We ran MS-B86bl on the neutral point defect S(P) in KNa2PO3S (Cm, #8) (32 atoms/cell) and found that its total spin magnetic moment of the cell is 1 Bohr magnetons and its highest spin magnetic moment among all atomic sites is 0.351 Bohr magnetons.